Simulation summary

W4C3 (No. 65); r2SCAN meta-GGA; formation energy 0.0 eV per atom
PtPd3 (No. 65); r2SCAN meta-GGA; volume 15 Å³ per atom
Li5CdCu4 (No. 65); GGA-PBEsol; density of states within about 0.2 eV of the Fermi level 0.290 states/eV per atom
La3Sb2S (No. 164); HSE06 hybrid DFT; volume 31 Å³ per atom